Computed values

With harmonic transition-state theory on RPBE//rev-vdW-DF2, we obtain for the MoCl4* + Si* → MoCl3* + SiCl* step on the (321) surface of Mo (remark: close to its periodic image, so may depend on the cell's size; a reactant or product has no intact minimum) a log10 of the forward rate constant in site⁻¹ s⁻¹ at 200 °C and unit coverages of -1.6, a log10 of the forward rate constant in site⁻¹ s⁻¹ at 300 °C and unit coverages of 0.8 and a log10 of the forward rate constant in site⁻¹ s⁻¹ at 400 °C and unit coverages of 2.6.